Computed values

O at the Σ13(510)[001] symmetric tilt GB in bcc W, 1.3 solute atoms per nm²
functional: DFT (PBEsol)
remark: the same calculation in r2SCAN missed its lab check
segregation energy at the most stable site, relative to the most stable site in bulk W (negative = bound): -3.21 eV